{"formula": "H interstitial at the interface of coherently strained Si₀.₇₅Ge₀.₂₅ on Si(001)", "case": "8.3 Å from interface 1 inside Si₀.₇₅Ge₀.₂₅, charge-dependent bonding: 2 Si at +1, 1 Si at -1", "xc": "r²SCAN", "remark": "one site in one model; the same calculation in HSE06 missed its lab check", "transition level above valence band of Si0.75Ge0.25 (+1/-1) [eV]": 0.25}
{"formula": "interstitial H at the interface between SiO₂ and Si₀.₇₅Ge₀.₂₅(110) strained to the Si lattice", "case": "5.2 Å from interface 2 in a-SiO₂, bonded to 1 O for q = +1 and to 1 Si for q = -1", "xc": "r²SCAN", "remark": "one site in one model; a metastable level in HSE06; its depth differs with its charge; the same calculation in HSE06 missed its lab check", "transition level above valence band of Si0.75Ge0.25 (0/-1) [eV]": 0.08}
{"formula": "N on Si's site near the interface of HfO2/SiO2 on Si0.75Ge0.25(001) strained to Si", "case": "2.7 Å into the Si₀.₇₅Ge₀.₂₅ from interface 1, its upper (001) face against SiO₂", "xc": "HSE", "remark": "one site in one model; one charge is only metastable; this method missed its lab check", "transition level above valence band of Si0.75Ge0.25 (+1/0) [eV]": -0.30}